| Formula | Symmetry | Case | Functional | Remark | Result |
|---|---|---|---|---|---|
| amorphous Ta2O5 with 4.7 OH per nm² | - | reaction O-H* + HfCl4 → O-HfCl3* + HCl at a full inhibitor layer of aniline (bound by aniline + OH* → C6H6N* + H2O; 3.9 per nm²), less one molecule per cell,, 1.27 nm² cell, gas at 10 Pa | transition-state theory on r2SCAN+rVV10 | not checked against measurements; one patch of a glass that a learned potential made; the slab has a lower form; with estimated vibrations | log10 of the net turnover frequency in s⁻¹ at 150 °C, neglecting competing reactions 2.5; log10 of the net turnover frequency in s⁻¹ at 250 °C, neglecting competing reactions 2.1; log10 of the net turnover frequency in s⁻¹ at 350 °C, neglecting competing reactions 1.7 |
| polar orthorhombic (Pca21) Hf0.5Zr0.5O2 with Sc on 3.12% of the cation sites and Ta on 3.12% of the cation sites | - | stress-free, one quasi-random Hf15Zr15ScTaO64 cell, single domain, axis 1 the long one and 3 along the polarization as counted from fluorite | r²SCAN | not checked against measurements | piezoelectric charge coefficient (d33) -1.7 pm/V; piezoelectric charge coefficient (d31) -4.2 pm/V; piezoelectric charge coefficient (d32) -2.2 pm/V; piezoelectric charge coefficient (d15) -3.8 pm/V; piezoelectric charge coefficient (d24) 7.4 pm/V; d33,f of a substrate-clamped film along the c axis -3.52 pm/V |
| gaseous MgF⁺ | - | singlet, cation of: magnesium monofluoride | ωB97X-D3(BJ) | - | Mg-F internuclear distance 1.706 Å |
| free-standing Hf₀.₅Zr₀.₅O₂ slab (parent phase: polar orthorhombic Pca21, orientation: (001), cation layers: 8) | - | polar axis c, Hf and Zr in alternate planes, with 1 × (F⁻ added on the positive face and O replaced by F on the negative face) per 26 Å² cell | one-shot HSE06 on r2SCAN+rVV10 orbitals and geometries | this method missed its lab check; the k-mesh can miss a band edge | ionisation potential from the bulk valence band maximum at the positively polarised face 7.55 eV; ionization energy from the bulk VBM at the negative polar surface 8.32 eV |
| gaseous TiCl2(NEt2)⁻ | - | triplet, anion of: dichloro(diethylamido)titanium | r2SCAN-D4//ωB97X-D3(BJ) | the singlet is spin-contaminated, so the true gap may differ much | singlet–triplet electronic energy gap (ES − ET) 0.24 eV |
| TaGe₂ (tantalum digermanide) | P6₂22 | r2SCAN structure | HSE06 + Boltzmann transport with a constant mean free path | the same calculation in r2SCAN missed its lab check | ordinary Hall coefficient R0 at 295 K in a weak field parallel to a (negative for electron-like carriers) 3.27 ×10⁻¹⁰ m³/C; low-field ordinary Hall coefficient RH at 295 K for B ∥ c 5.39 ×10⁻¹⁰ m³/C; directionally averaged low-field Hall coefficient R0 at T = 295 K 3.98 ×10⁻¹⁰ m³/C |
| reaction Ta(NH)* → Ta* + NH* on N-terminated ε-TaN(10-11) | - | - | RPBE//rev-vdW-DF2 | the saddle has no imaginary mode on a rigid slab; the barrier may be far too high, as the path may not begin at the reactant's lowest pose | reaction barrier measured from the adsorbed reactant 1.17 eV |
| hydroxylated α-cristobalite SiO₂(101) (single silanols, 4.9 OH/nm²) | - | surface O atom (bonded to 2 Si, and to Mg of the adsorbate; 1.7 Å below the adsorbate-free surface's top heavy atom) beside the adsorbed product of the step O-Mg(C5H5)* + H2O → O-Mg(OH)* + CpH (earlier: MgCp2 binds at O-H and loses Cp as CpH), coverage 0.61 per nm² | r2SCAN on r2SCAN+rVV10 geometries | the product may have lower forms | Bader atomic charge q(O) in the electronic ground state -1.64 e; q_Bader(O) with the core hole (hole charge included) -0.93 e |
| P42/nmc tetragonal Hf₀.₅Zr₀.₅O₂ containing 3.12% tellurium on the metal sites | - | stress-free, one quasi-random Zr16Hf15TeO64 cell | HSE06 | not checked against measurements; the tetragonal cell is distorted, and is tetragonal only on average | theoretical bandgap energy (counting any defect levels) 4.88 eV |
| h-BN-like Al₀.₇₅Sc₀.₂₅N with 16.7% In substitution on the cation sublattice, layers constrained to be planar | - | stress-free, one quasi-random Al28Sc12In8N48 cell | r2SCAN+rVV10 | not checked against measurements | relative energy with respect to the wurtzite phase 174.5 meV per formula unit |
| 4H-carborundum | - | boron replacing silicon (BSi), in its lowest form at each charge | r²SCAN | not checked against measurements | relaxation volume for q = -1, EF at the VBM -6.2 Å^3; ΔV_rel (q = -1, EF = EC) -6.5 Å^3; formation energy shift per percent of tensile biaxial (001) strain, q = -1, at EF = EV 196 meV/%; linear coefficient of E_f(ε) for uniaxial stress in the [100] direction, ε > 0 in tension, charge state -1, εF at the VBM 79 meV/% |
| bare W(110) | - | reaction HfCl4 → HfCl3* + Cl* at a full inhibitor layer of trimethoxy(phenyl)silane (bound by SiPh(OMe)3 → SiC9H13O3* + ½ H2; 1.3 per nm²), less one molecule per cell,, 1.48 nm² cell | r2SCAN+rVV10 | not checked against measurements | energy of the transition state with respect to the separated reactants -3.07 eV; barrier height measured from the adsorbed state 0.07 eV; transition-state destabilization by the inhibitor (positive if raised), inhibited minus uninhibited surface at their respective best sites -0.05 eV; final-state energy with products adsorbed, relative to reactants at infinite separation -3.21 eV |